{"compound": "Zr", "space_group": "P63/mmc", "system": "Ag on Zr's site", "method": "PBEsol on r2SCAN geometries", "remark": "not checked against measurements", "heat of solution of Ag from bulk silver [eV]": 0.06}
{"compound": "an extra Pb atom in amorphous Si3N4", "system": "charge +2, Fermi level at mid-gap, mean over cells' lowest sites", "method": "DD-PBE0 on r2SCAN geometries", "remark": "not checked against measurements; a learned potential made the glass; the guest binds to a flaw of the glass in some cells", "E_sol (ref. free Pb atom) [eV]": -0.28}
{"compound": "amorphous SiO2 (densified)", "system": "one NO molecule, deepest energy well in a single cell, centered 2.58 Å from the closest atom of the undisturbed matrix, with a closest contact of 2.68 Å between N and O", "method": "rev-vdW-DF2 on r2SCAN+rVV10 geometries", "remark": "not checked against measurements; the glass is a bond-switching model; the search can miss sites where the gas takes an electron or reacts", "E(host + dissolved gas) − E(host) − E(free gas) [eV]": -0.07}
{"compound": "Tl interstitial in a-Si3N4", "system": "in charge state +1, E_F = (E_VBM + E_CBM)/2, averaged over the most favourable site per cell", "method": "PBEsol on r2SCAN geometries", "remark": "not checked against measurements; a learned potential made the glass; the guest binds to a flaw of the glass in some cells; the glass settled further in some cells", "formation energy with μ_Tl = E(bulk Tl) [eV]": 1.29, "E_sol (ref. free Tl atom) [eV]": -1.09}
{"compound": "CuAl2 (copper dialuminide)", "space_group": "I4/mcm", "system": "Hf_Cu", "method": "RPBE on r2SCAN geometries", "remark": "not checked against measurements", "dissolution energy of Hf with elemental bulk Hf and Cu as reference states [eV]": 1.65}
{"compound": "W (tungsten)", "space_group": "Im-3m", "system": "Ti_W", "method": "RPBE on r2SCAN geometries", "remark": "not checked against measurements", "heat of solution of Ti from bulk titanium [eV]": -0.75}
{"compound": "one Mo interstitial in porous carbon-doped oxide (SiCOH) with a methyl-to-Si ratio of 2/3", "system": "total cell charge 0, mean over cells of the lowest-energy site", "method": "DD-PBE0 on r2SCAN geometries", "remark": "not checked against measurements; the glass is a bond-switching model", "E_sol (ref. free Mo atom) [eV]": -0.45}
{"compound": "MoN", "space_group": "Pnma", "system": "Ni on Mo's site", "method": "PBEsol on r2SCAN geometries", "remark": "not checked against measurements; the perfect host can distort, which makes this less sure", "dissolution energy of Ni with elemental bulk Ni and Mo as reference states [eV]": 1.90}
{"compound": "NiSi (nickel monosilicide)", "space_group": "Pnma", "system": "Ti_Si, chemical-potential range limited by precipitation of the pure elements or by vacancies forming spontaneously, without other compounds as competing phases", "method": "r²SCAN", "remark": "not checked against measurements", "heat of solution of bulk titanium at the Ni-rich limit [eV]": -0.41, "heat of solution of bulk titanium at the Si-rich limit [eV]": 0.54}
{"compound": "hydrogenated amorphous silicon carbonitride (SiCN:H) with 21% H (modelled as Si46N32C26H28)", "system": "one Xe atom, at one cell's lowest site, centred 2.35 Å from the nearest atom of the undisturbed glass, closest contact Xe to H 2.47 Å", "method": "PBE0-D3(BJ) on r2SCAN+rVV10 geometries", "remark": "not checked against measurements; the glass is a bond-switching model; bonds of the glass change; counted from a lower form of the glass", "E(host + dissolved gas) − E(host) − E(free gas) [eV]": -0.35}
{"compound": "Ti2N", "space_group": "P42/mnm", "system": "Cu on N's site, rich limits set by the pure elements or spontaneous vacancies, ignoring other compounds", "method": "optB86b-vdW on r2SCAN geometries", "remark": "not checked against measurements", "heat of solution of bulk copper at the Ti-rich limit [eV]": 2.93, "heat of solution of bulk copper at the N-rich limit [eV]": 7.28}
{"compound": "TiAl (titanium aluminide)", "space_group": "P4/mmm", "system": "N bound to the Ti vacancy, N neighboring 2 Al and 3 Ti, vacancy creation included, reference states: N2(g) for added N, elemental titanium for removed Ti", "method": "RPBE on rescaled r2SCAN geometries", "remark": "not checked against measurements; run without spin, though r2SCAN would give the crystal moments; a site further from the vacancy may bind it more", "solution energy without ZPE correction [eV]": 0.11, "energy of solution corrected for zero-point vibrations using r2SCAN frequencies [eV]": 0.13}
{"compound": "RuAl (ruthenium aluminide)", "space_group": "Pm-3m", "system": "F_i, most stable position, F coordination: 2 Al + 2 Ru, F source: F2(g)", "method": "r2SCAN+rVV10 on rescaled r2SCAN geometries", "remark": "not checked against measurements", "solution energy without ZPE correction [eV]": 0.86, "energy of solution corrected for zero-point vibrations using r2SCAN frequencies [eV]": 0.89}
{"compound": "AlIr", "space_group": "Pm-3m", "system": "Cl bound to the Ir vacancy, Cl neighbouring 8 Al and 1 Ir, vacancy creation included, Cl from HCl precursor giving off H2, Ir removed to its elemental phase", "method": "PBEsol on rescaled r2SCAN geometries", "remark": "not checked against measurements; the real crystal is probably full of vacancies, unlike this ideal one", "solution energy without ZPE correction [eV]": 4.82, "energy of solution corrected for zero-point vibrations using r2SCAN frequencies [eV]": 4.80}
{"compound": "NiAl (nickel monoaluminide)", "space_group": "Pm-3m", "system": "W_Ni", "method": "r²SCAN", "remark": "not checked against measurements", "dissolution energy of W with elemental bulk W and Ni as reference states [eV]": 2.69}
{"compound": "Ta2N (ditantalum nitride)", "space_group": "P-31m", "system": "O_i, ground-state site, O source gas: O2", "method": "r2SCAN+rVV10 on rescaled r2SCAN geometries", "remark": "not checked against measurements", "solution energy without ZPE correction [eV]": -1.93, "energy of solution corrected for zero-point vibrations using r2SCAN frequencies [eV]": -1.90}